Calculated properties

gas-phase conversion of WOCl4 to WO(NH2NH)Cl3 via protonolysis by N2H4 with release of HCl by PBE0-D3(BJ)//ωB97X-D3(BJ) (remark: the same calculation in ωB97M-V missed its lab check on activation energies) -> enthalpy of activation at 298 K (singlet pathway, from separated reactants) -19.2 kJ/mol
amorphous In-Ga-Zn oxide (In:Ga:Zn = 1:1:2), O atom (bonded to 1 In, 1 Ga and 2 Zn; 3.52 Å from the defect) at an O vacancy (charge 0; the missing O was bonded to 2 In and 2 Zn; nearest metals Zn at 1.7 Å, In at 1.7 Å, In at 2.3 Å, Zn at 3.0 Å and Ga at 3.5 Å) by HSE06 on r2SCAN geometries (remark: such values missed their lab check; a learned potential made the glass; the structure isn't a minimum in HSE06; the sign means little, as η is near 1) -> C_Q(¹⁷O) -3.74 MHz
gaseous RhCp(C2H4)(CO), name: carbonyl(cyclopentadienyl)(ethylene)rhodium by ωB97M-V without VV10//ωB97X-D3(BJ) (remark: not checked against measurements) -> mean static electronic polarizability volume α′ 18.7 Å³
reaction Ru(EtCp)(dmpd)* → Ru(cyclo[C(CHCH3)CHCHCHCH])(dmpd)* + H* on Ru(0001) precovered with 7.5 NH per nm², 1.59 nm² cell, dmpd: 2,4-dimethylpentadienyl by r2SCAN+rVV10//rev-vdW-DF2 (remark: the same calculation in rev-vdW-DF2 missed its lab check on clean surfaces' barriers; any barrier to entering the layer is left out) -> transition-state energy relative to the gas-phase reactant -0.32 eV
amorphous Y2O3 network, one H2O molecule, at rest in the lowest-energy site of one cell, centered 2.41 Å from the nearest atom of the pristine glass, shortest contact H–O 1.55 Å by r2SCAN+rVV10 (remark: a learned potential made the glass; for the intact gas, which may also react with the glass) -> QTAIM charge of the molecule -0.08 e, maximum intramolecular bond length d_max 1.023 Å, displacement of the most displaced atom of the amorphous host 0.24 Å, E_strain (glass) 0.37 eV
gaseous HO2, name: hydroperoxyl radical by ωB97X-D3(BJ) -> sum of Hirshfeld atomic charges in the OH group 0.13 e, Hirshfeld partial charge on the oxygen bearing no hydrogen -0.13 e, Hirshfeld spin density on the OH group 0.29, spin population from Hirshfeld analysis on the oxygen atom carrying no hydrogen 0.71
amorphous Al2SiO5 network, reaction Si-O + HF → Si-F + H-O of one molecule with one Si-O bond, one bond chosen as representative, 1.63 Å long, coordination 4 O at the attacked Si and 2 Si at the leaving O, angle at that O 170° by PBE0-D3(BJ) on r2SCAN+rVV10 geometries (remark: a learned potential made the glass) -> theoretical Γ-point band gap of the cell before the molecule is introduced 6.47 eV, theoretical reactant-state energy gap of the cell at the Gamma point (molecule alongside) 6.45 eV, theoretical supercell band gap at Γ in the product state 6.45 eV
monoclinic HfO2 [P21/c], F on O's site next to N on O's site, charge 0, on the O site with 3 Hf at 2.04 to 2.14 Å and the O site with 4 Hf at 2.14 to 2.25 Å, atom: F with 3 Hf at 2.11 to 2.31 Å, 3 O at 2.53 to 2.71 Å and 1 N at 2.54 Å, part of the defect by PBEsol ΔSCF on r2SCAN geometries (remark: such values missed their lab check, which had only other elements) -> F 1s core-level binding energy shift relative to substitutional F on the O site in charge state +1 -0.42 eV
gaseous CdBr2 by PBE0-D3(BJ) -> electric dipole moment 0.00 D, ε_HOMO -8.36 eV, theoretical HOMO-LUMO separation 6.09 eV, zero-point vibrational energy (ZPVE) 3.9 kJ/mol, standard molar entropy S°_m(298 K) 302 J/(mol K), harmonic ν̃ of the most intense IR band 320 1/cm
reaction Rh(cod)Cp(g) + 29 N2O(g) → Rh(s) + 13 CO2(g) + 11/2 H2(g) + 29 N2(g) + 3 H2O(g), cod: 1,5-cyclooctadiene by rev-vdW-DF2 (remark: this method missed its lab check, putting depositions too far uphill) -> reaction energy (electronic) -66.50 eV, Gibbs reaction energy at 200 °C, all gases at 1 bar each -83.02 eV, Gibbs reaction energy at 300 °C, all gases at 1 bar each -85.99 eV, Gibbs reaction energy at 400 °C, all gases at 1 bar each -89.02 eV
the reaction MoOCl4* → MoCl4* + O* on Mo(110) precovered with 8.0 Cl per nm², 1.12 nm² cell by harmonic transition-state theory on r2SCAN+rVV10//rev-vdW-DF2 (remark: the same calculation in rev-vdW-DF2 missed its lab check on clean surfaces' barriers; the layer rearranges into a higher form than its reference, and a lower one may exist; any barrier to entering the layer is left out; may be too fast, as any rise to the separated fragments isn't counted) -> log10 γ (reaction probability per gas-phase collision with the surface, no blocking by the layer, 300 °C) 0.0
an O vacancy near the interface of amorphous SiO2 on amorphous InGaZnO4, 5.5 Å into the amorphous SiO2 from interface 1, total charge 0, reaction: Si-Si + H2 → Si-H + H-Si by RPBE (remark: one path at one site in one model; may include a change elsewhere in the stack; not checked against measurements) -> E_a (forward) 2.42 eV, reverse activation energy 2.21 eV, reaction energy (negative = exothermic) 0.21 eV
surface reaction HCHO_ads → CH2_ads + O_ads on single-crystal Co(0001) by harmonic transition-state theory on RPBE//rev-vdW-DF2 -> log10(k_1/s⁻¹), forward step, T = 200 °C 5.4, log10(k_1/s⁻¹), forward step, T = 300 °C 6.7, log10(k_1/s⁻¹), forward step, T = 400 °C 7.7, log10(k_rev/s⁻¹) at 300 °C, per site at unit coverages 1.0, log10 of the reaction probability per gas-surface collision at 300 °C -8.5
SiMe3(OEt) adsorbed on α-cristobalite SiO2(101) with 2.4 OSiMe3 and 2.4 OH per nm², coverage 0.61 × 10¹⁴ cm⁻², molecular state by HSE06-D3//r2SCAN+rVV10 (remark: not checked against measurements; distant slab atoms move, so it may depend on the cell's size; one of several forms of this termination) -> binding energy to the surface (negative if bound) -0.61 eV
one O2 molecule on free-standing monolayer h-BN with a six-atom hole (one ring) whose 6 rim atoms each carry one H by RPBE-D3(0) on r2SCAN+rVV10 geometries (remark: r2SCAN+rVV10 missed its lab check on the few such cases measured; the molecule can also react with the sheet; partly strain, at r2SCAN+rVV10's lattice constant) -> permeation transition-state energy relative to the gas phase 0.87 eV, activation energy for permeation from the physisorbed state 0.97 eV
unsupported 6-cation-layer ZrO2 (001) slab cleaved from the monoclinic P21/c phase, each face with 1 extra O in peroxide form per 27 Å² surface cell by r2SCAN+rVV10 (remark: not checked against measurements; rough) -> triplet energy relative to the singlet 4.0 eV
Ru(0001), with a quarter layer of O in hcp hollows (2×2) versus amorphous SiO2 with 4.1 OH per nm², initial uptake of HfCl4 with no inhibitor, precursor at 10 Pa by transition-state theory on rev-vdW-DF2//r2SCAN+rVV10 (no better than guessing on published processes) (remark: this method missed its lab check on sticking probabilities; first steps on ideal surfaces, not a film's selectivity; one patch of a glass that a learned potential made; the slab has a lower form; this approach missed its lab check on selectivity; uptake on O-covered Ru may be too high) -> log10 of the uptake rate on O-covered Ru over that on SiO2 (150 °C) 0.1, log10 of the uptake rate on O-covered Ru over that on SiO2 (250 °C) 0.4, log10 of the uptake rate on O-covered Ru over that on SiO2 (350 °C) 1.0
Pt5AgSi [P4/mmm, no. 123] by r2SCAN meta-GGA (remark: not checked against measurements) -> S_F, summed over both spins 36.6 Å⁻², Fermi velocity averaged over the Fermi surface 6.19 ×10⁵ m/s, Fermi-level DOS per atom 0.711 states/(eV atom)
gas-phase dissociative ionization e⁻ + CoCl2(PMe3) → CoCl(PMe3)⁺ + Cl + 2 e⁻ by ωB97M-V//ωB97X-D3(BJ) (remark: not checked against measurements) -> 0 K thermochemical threshold energy 10.64 eV
gaseous SiMe2Br⁻, singlet, anion of: bromodimethylsilicon by ωB97X-D3(BJ) -> centre-to-ligand Si–C distance 1.935 Å, Si–Br separation 2.430 Å, angle between the Si–Br and Si–C bonds 95 deg, angle C-Si-C 97 deg
AlB2-type BaGa2 [P6/mmm, no. 191], r²SCAN geometry by r2SCAN + SOC -> a-axis ρ₀λ figure of merit in the constant-mean-free-path approximation 20.3 ×10⁻¹⁶ Ω m², ρλ along the c axis at constant λ 69.7 ×10⁻¹⁶ Ω m², resistivity times electron mean free path (same λ for all states, from the directional mean of the conductivity) 26.6 ×10⁻¹⁶ Ω m²
Si(100)-(2×1):H,OH with one of each on every dimer and all OH along the same edge of the row, Al atom (bonded to O and 2 C, and to O of the surface) of intact adsorbed AlMe2(OiPr), θ = 0.85 nm⁻² by r2SCAN on r2SCAN+rVV10 geometries -> ground-state Bader charge of Al 2.37 e, Bader charge on Al in the core-hole state, including the charge of the hole 2.58 e, adsorbate Bader electron gain in the core-hole state (overstates charge transfer) 0.15
amorphous InGaZnO4 of low density (5.53 g/cm³), Zn atom (bonded to 4 O at 1.90 to 2.10 Å), defect-free, quenched sample 7 by HSE06 on r2SCAN geometries (remark: such values missed their lab check; a learned potential made the glass) -> ⁶⁷Zn quadrupole coupling constant (C_Q) 25.3 MHz
short-circuited Pt(111)/wurtzite Al0.67Sc0.33N(0001)/Pt(111) capacitor, 8 cation planes thick, ordered alloy with zigzag chains of the rarer cation, fcc Pt strained to fit the film, abrupt single-domain model, with 1/3 N removed and 1/3 O added for each outermost cation at its top interface, polarized away from the top interface by spin-polarized r2SCAN+rVV10 on geometries relaxed without spin (remark: not checked against measurements; includes any change in the interface's reconstruction) -> energy change from the stoichiometric interface (relative to N2 and O2 at 0 K, uncorrected) -3.65 eV per N replaced